Ca8AgSn2 in C2/m; DFT-r2SCAN; elastic constant (C46) 0.8 GPa